ωB97M-V/SMD//B3LYP-D4 predicts that the first intermediate in the aqueous cleavage of the Sn-O bond of Sn(CH3)(OH)2-OSn(OH)2CH3 (a cluster model of a tin-oxo resist) by HF2⁻ (3 further explicit waters, etchant at 1 mol/L, a path on which the metal first binds the new group; at this point: with the bond whole and a new group other than water on the metal) has a Wiberg bond order between the central Sn and the leaving O of 0.34, a q_IAO(leaving O) of -0.89 e and a Sn-F Wiberg bond order (new bond) of 0.42.